First-principles data

According to r²SCANh, MgVSiO4 (space group Imma) has a formation energy of -2.93 eV per atom.
According to r²SCAN, Al2Si2O7 (space group Fdd2) has a formation energy of -3.11 eV per atom. When Al2Si2O7 (metakaolinite) is measured, the formation enthalpy is -792.7 kcal/mol (298 K).